Calculated properties

crystal & symmetry & case & theory & result \\
\hline
NaSr4B3N6 & Im-3m & neutral N vacancy, 28-atom cell, from the pure elements & r2SCAN & formation energy 4.2 eV \\
VCuAg2Te4 & P-42m, #111 & neutral Cu on the Ag site (Cu_{Ag}), calculated in a cell of 32 atoms & HSE06 & computed widest gap near the Fermi level 1.229 eV; computed gap between filled and empty levels 1.229 eV \\
AlMoTi2 & P4/mmm, #123 & (1 1 0) face, film 13.7 angstroms in thickness & r²SCAN+SOC & density of states within about 0.2 eV of the Fermi level 0.893 states/eV per atom \\
Nb2Zr4C3N3 & C2/m, #12 & Hf dopant on a Zr site (HfZr), sublattice concentration 1/12 & HSE03 & density of states within about 0.4 eV of the Fermi level 0.221 states/eV per atom \\